| compound | case | functional | remark | result |
|---|---|---|---|---|
| gaseous Pt(OH)(Me-amd) | name: (N,N'-dimethylacetamidinato)(hydroxo)platinum | ωB97X-D3(BJ) | - | Pt Hirshfeld charge 0.25 e; Hirshfeld charge on the OH ligand -0.27 e; Hirshfeld charge on the N,N'-dimethylacetamidinato ligand 0.02 e |
| germanium (space group Fd-3m) with a substitutional magnesium concentration of 1.4×10²¹ atoms/cm³ (3.12 at.%) | neutral dopants arranged periodically, cell fixed to the undoped r2SCAN cell | r2SCAN | - | average relative lattice constant change expected on relaxing the supercell 0.433 %; doping-induced linear strain coefficient β (ε = βN) 3.17 Å^3 |
| amorphous Ga-Zn-O with Ga:Zn = 5:1 | Ga atom (with a share of the trapped electrons; neighbours O at 1.87, 1.88 and 1.91 Å; nearest metal Ga at 2.43 Å; 2.99 Å from the defect) at interstitial H (charge -1; as a hydroxyl; nearest metals Ga at 2.4 Å, Ga at 2.5 Å, Ga at 2.8 Å, Ga at 3.0 Å and Ga at 3.2 Å) | LAK on r²SCAN geometries | such values missed their lab check; a learned potential made the glass; metals trap two of the electrons; includes a lasting rearrangement of the glass | C_Q(⁷¹Ga) -22.5 MHz; quadrupole asymmetry parameter η 0.60 |
| SiF3I* → SiF3* + I* step on ZrSi2(021) with Si termination and axes c < a < b | - | rev-vdW-DF2 | the saddle is mainly another motion than the bond's breaking | stretched Si-I bond length in the TS geometry (bond breaking) 2.50 Å; transition-state imaginary-mode wavenumber with immobile slab atoms, sign dropped 45 1/cm; net Bader charge of the adsorbate at the transition state -0.11 e; ZPE difference between transition state and initial state -0.01 eV |